Calculated properties

rigid-ion Morse (force field) predicts that ZrSc2O5 (Cmc2_1) has a G_Hill of 75.10 GPa, an E_Hill of 197.5 GPa, a polycrystalline Poisson's ratio ν (Hill average) of 0.315, a longitudinal acoustic velocity (polycrystalline average) of 8.380 km s⁻¹, a transverse acoustic velocity v_T in polycrystalline form of 4.354 km s⁻¹ and an elastic Debye temperature θ_D of 606.5 K.

PBEsol gives hexagonal-diamond germanium (under an applied pressure of 4.5 GPa) (remark: doubtful) a lowest zone-centre optic mode frequency (negative when imaginary) of 41.60 cm⁻¹.

PBE gives Ti (titanium) (Fm-3m) a N(E) within ~0.2 eV of E_F of 1.734 states/eV per atom, a mean Fermi velocity ⟨v_F⟩ of 3.354 10⁵ m/s and an energy with respect to the hexagonal close-packed structure of 57.91 meV atom⁻¹.

LDA gives Zr2HfS3Se3 (P3m1) (uniaxial ε_[11-20] = -4.5%, ε_⊥ = 0) a calculated band gap of 0.00 eV.

rVV10 predicts that PbSi2CGe2 (P3m1) (+1.6% (0001) biaxial strain) has a calculated band gap of 0.00 eV.

PBE gives Sn2Hg3Ag3 (Pmm2) (remark: doubtful: it includes the strain energy of another functional's geometry) a formation enthalpy of 0.10 eV atom⁻¹.

PBE predicts that L10 ZnPt (P4/mmm) (under an applied pressure of 3 GPa) has a relative volume change of -1.641 %.

revPBE+D3(BJ) gives PbSnPBi (R3m) a mean atomic volume of 37.1 Å³/atom.